crystal, system, functional, remark, Rh 3d5/2 core-electron binding energy (CEBE) from EF on a scale anchored to one measured line [eV], XPS chemical shift of Rh 3d5/2 from the substrate component [eV], "Rh 3d5/2 CLS in the initial-state approximation, relative to the substrate peak [eV]", screening component of the substrate-referenced rhodium 3d5/2 binding-energy shift [eV]
clean Rh(111) surface, "surface Rh atom (bonded to H and 9 Rh; level with the adsorbate-free surface's top heavy atom; one of 4 alike) beside reacted SiH2(NMe2)2 (split into C4H12N2Si (on Rh) and 2 × H (on Rh)), surface concentration Γ = 1.01 nm⁻²", r2SCAN ΔSCF on r2SCAN+rVV10 geometries, "its lab check passed, but had no case like this; other products may be lower", 306.81, -0.41, -0.46, 0.05